First-principles data

With PBEsol+D3(BJ), we obtain for trigonal MgZn₇S₇Se (P3m1, #156) a formation energy per atom of -0.9 eV atom⁻¹.

With TM, we obtain for tetragonal CaLaZn (I4mm, #107) (-0.8% [100] uniaxial strain) a DOS within ~0.2 eV of E_F of 0.925 states/eV per atom and a Fermi velocity averaged over the Fermi surface of 2.617 10⁵ m/s.

With PBEsol, we obtain for rhombohedral Li₃TaS₃Te (R3m, #160) (remark: doubtful) an electron effective mass of 1.71 m_0.

With BEEF-vdW, we obtain for rhombohedral Bi₄Se₃Te₃ (R3m, #160) (+2.4% [112̄0] uniaxial strain) a theoretical band gap of 0.4 eV.

With mTASK, we obtain for tetragonal Mn₂C (I4/mcm, #140) a DOS within ~0.2 eV of E_F of 0.344 states/eV per atom, an electron spin polarization in an energy window around E_F of -32.18 % and a maximum site-projected spin moment of 3.212 Bohr magnetons.

With LDA, we obtain for wurtzite GeC (P6₃mc, #186) a mean atomic volume of 12 A^3/atom.

Calculations on tetragonal LaCoGe (P4/nmm, #129) (-1.5% equibiaxial strain in (001)) with PBEsol+SOC yield a DOS within ~0.2 eV of E_F of 0.568 states/eV per atom, a maximum site-projected spin moment of 0.380 Bohr magnetons and a maximum absolute local orbital moment of 0.016 Bohr magnetons.

With r2SCAN, we obtain for tetragonal Sc₂Cu₂Al (P4/mbm, #127) a formation energy per atom of -0.4 eV atom⁻¹.

With PBEsol, we obtain for Cd7ZnS6Se2 (P3m1) a formation energy per atom of -0.6 eV atom⁻¹.

Calculations on monoclinic SnAu₂SbBi₂ (Cm, #8) with PET-OMAD-S (machine-learned potential) (remark: doubtful) yield a mean atomic volume of 27 A^3/atom.

With HSE06, we obtain for rhombohedral MoTlF₆ (R3̄, #148) a magnetization M of 0.1 μB per atom.

Calculations on monoclinic TaNbN (Cm, #8) (+0.75% equibiaxial strain in (001)) with r2SCAN (remark: doubtful) yield a strain energy per atom of 2.097 meV/atom.